Compound; Space group; Theory; Volume [Å³ per atom]
Ba2CuAgAs2; P-6m2; r2SCAN+rVV10; 26